First-principles data

* CoNiRu (010) [No. 44], 5.3 Å thick: DFT (LDA) WF 5.04 eV
* FeB-type TiSi [Pnma], (001) surface, 9.9 Å film: DFT (LDA) WF 4.32 eV
* tantalum hemicarbide (001) [No. 227], 4.4 Å thick: DFT (PBE) WF 3.93 eV
* FeTi2S4 (001) [No. 12], 10.0 Å thick: DFT (PBE) (remark: doubtful) WF 5.05 eV
* CaAgZn (001) [No. 12], 5.3 Å thick: optB88-vdW WF 2.08 eV
* Ni2GaAs (010) [No. 31], 10.9 Å thick: DFT (PBE) WF 4.21 eV
* PdWO4 [Cmmm], sheet, 2 layers: DFT (LDA) (remark: doubtful) WF 6.81 eV
* Ni3In2Bi2 [C2/m], (001) surface, 15.7 Å film: r2SCAN+SOC WF 3.93 eV
* NbIr3 (111) [No. 221], 4.5 Å thick: DFT (PBE) WF 4.82 eV
* MgHg2 (101) [No. 139], 10.5 Å thick: DFT (PBEsol) WF 4.22 eV
* β-molybdenum disilicide (0001) [No. 180], 4.4 Å thick: revPBE WF 4.06 eV; vs lab value: MoSi2 (I4/mmm): work function 4.73 eV
* AgCuAl (100) [No. 107], 4.7 Å thick: DFT (PBE) WF 4.23 eV
* face-centered cubic cobalt (110), 11.2 Å thick: DFT (PBE) WF 4.42 eV; vs lab value: Co (fcc, Fm-3m): work function 5 eV
* Ir2Pd3 (001) [No. 71], 13.6 Å thick: DFT (PBE) WF 4.73 eV
* Fe2Ni3, (100)-cut slab, ~7 Å slab cut parallel to {211} of the cubic parent structure, with Mn occupying the outermost Fe sites: DFT (PBE) WF 4.23 eV
* Hg, (001) film, about 8 Å thick, with In for the outermost Hg: DFT (r2SCAN) WF 3.75 eV